{"formula": "pair of neutral Ar and Hg atoms in vacuum", "case": "lowest electronic state found", "xc": "scalar-relativistic r2SCAN", "highest occupied orbital energy (0.7 Å apart) [eV]": -3.50, "highest occupied orbital energy (0.8 Å apart) [eV]": -3.65, "highest occupied orbital energy (0.9 Å apart) [eV]": -3.75, "highest occupied orbital energy (1 Å apart) [eV]": -3.83, "highest occupied orbital energy (1.1 Å apart) [eV]": -3.82, "highest occupied orbital energy (1.2 Å apart) [eV]": -3.78}
{"formula": "CH2CC(O)CHCCC* dissociation to CHCC(O)CHCCC* + H* at the (211) surface of iridium", "xc": "harmonic transition-state theory on optB88-vdW//rev-vdW-DF2", "remark": "the same calculation in rev-vdW-DF2 missed its lab check on barriers", "log10 of the forward rate constant in s⁻¹ (200 °C)": 4.4, "log10 of the forward rate constant in s⁻¹ (300 °C)": 5.9, "log10 of the forward rate constant in s⁻¹ (400 °C)": 7.0, "log10 of the backward rate constant in s⁻¹ (300 °C, per site at unit coverages)": 3.6}
{"formula": "bare ruthenium(0001)", "case": "reaction Ta(NMe2)5 → C10H29N5Ta* + H* (by C-H scission; Ta(NMe2)5 = pentakis(dimethylamido)tantalum) at a full inhibitor layer of acetylacetone (enol) (bound by Hacac → C5H7O2* + ½ H2; 2.5 per nm²), 1.57 nm² cell, gas at 10 Pa", "xc": "transition-state theory on optB88-vdW//r2SCAN+rVV10", "remark": "not checked against measurements; a product has no bond to the surface, and might desorb; assumes that the H is carried off; with estimated vibrations", "log10 of the net rate per site in s⁻¹, ignoring competing reactions (150 °C)": -5.2, "log10 of the net rate per site in s⁻¹, ignoring competing reactions (250 °C)": -5.4, "log10 of the net rate per site in s⁻¹, ignoring competing reactions (350 °C)": -5.5}
{"formula": "(110) surface of silicon with every outermost atom terminated by a single hydrogen atom", "case": "etch step (*Si)(*SiH)2SiH + HBr(g) → (*Si)(*SiH)2SiBr + H2(g) (HBr replacing H), 1.25 nm² cell", "xc": "r2SCAN+rVV10", "remark": "not checked against measurements", "adsorption energy before reaction (negative if bound) [eV]": -0.13, "reaction energy (from the separated reactants to the separated products) [eV]": -0.88, "reaction energy (from the separated reactants to the adsorbed products, before desorption) [eV]": -0.11}